Computed values

| Formula | Space group | Method | Remark | Mixing enthalpy with respect to R$\bar{3}$m NaRhSe$_2$ and R$\bar{3}$m NaInSe$_2$ [meV per atom] |
|---|---|---|---|---|
| Na2InRhSe4 | P2/m | TPSS | doubtful: it includes the strain energy of another functional's geometry | 16.01 |